Crystal & Symmetry & Case & experiment & Theory & Result \\
\hline
Fe$_2$Co & I4/mmm & - & - & LDA & DOS within ~0.2 eV of E$_F$ 0.651 states/eV per atom; mean Fermi speed 3.999 10⁵ m/s; spin polarization P close to the Fermi level -47.60 %; largest atomic spin magnetic moment 2.588 μ_B \\
Ag$_2$HgPbS$_2$TeSe & P1 & - & - & LAK & DOS within ~0.2 eV of E$_F$ 0.128 states/eV per atom \\
Pt2AgGa & P4/mmm & - & - & TM & DOS within ~0.2 eV of E$_F$ 0.231 states/eV per atom; mean Fermi speed 10.47 10⁵ m/s \\
YIrGa$_5$ & P4/mmm & - & - & LDA & DOS within ~0.2 eV of E$_F$ 0.272 states/eV per atom \\
CuO (copper(II) oxide) & P3m1 & - & - & HSE06 & DOS within ~0.2 eV of E$_F$ 0.771 states/eV per atom \\
LaNi$_2$Ga & R$\bar{3}$m & - & - & r2SCAN+SOC & DOS within ~0.2 eV of E$_F$ 0.715 states/eV per atom \\
CuNb$_2$S$_5$O & P1 & ε_[010] = +3%, uniaxial & - & PBEsol+U & DOS within ~0.2 eV of E$_F$ 0.313 states/eV per atom \\
InBNAs & R3m & - & - & r2SCAN+D3(BJ) & DOS within ~0.2 eV of E$_F$ 0.027 states/eV per atom \\
RuP (ruthenium monophosphide) & Cmcm & - & - & rev-vdW-DF2 & DOS within ~0.2 eV of E$_F$ 0.517 states/eV per atom; mean Fermi speed 5.264 10⁵ m/s \\
MgZrNi$_4$ & F$\bar{4}$3m & - & - & r²SCAN & DOS within ~0.2 eV of E$_F$ 0.578 states/eV per atom \\
PdNiTe$_4$ & P2/m & +6.75% shear deformation between [001] and [010] & - & N12-SX & DOS within ~0.2 eV of E$_F$ 0.374 states/eV per atom \\
ordered Mg$_{0.5}$Cd$_{0.5}$Cu & I4/mmm & with the lattice vectors of MgAgCu$_2$ & - & HISS+SOC & DOS within ~0.2 eV of E$_F$ 0.243 states/eV per atom; mean Fermi speed 13.39 10⁵ m/s \\
CaPt$_2$Sn & P4/mmm & - & - & LDA & DOS within ~0.2 eV of E$_F$ 0.458 states/eV per atom; mean Fermi speed 6.754 10⁵ m/s \\
MnPd2In & Fm-3m & -1.5% biaxial strain in the (001) plane & unstrained MnPd2In (cubic, Fm-3m): ordered moment = 4.3 μB (for Mn, 4.2 K) & r2SCAN+SOC & DOS within ~0.2 eV of E$_F$ 0.424 states/eV per atom; largest atomic spin magnetic moment 4.181 μ_B; maximum absolute site-resolved orbital moment m$_{orb}$ 0.009 μ_B \\
HfOsCoGa & F-43m & - & - & r²SCAN & DOS within ~0.2 eV of E$_F$ 0.216 states/eV per atom; mean Fermi speed 2.166 10⁵ m/s \\
BaSrPt2Ga2Sn4 & Amm2 & - & - & rVV10 & DOS within ~0.2 eV of E$_F$ 0.329 states/eV per atom \\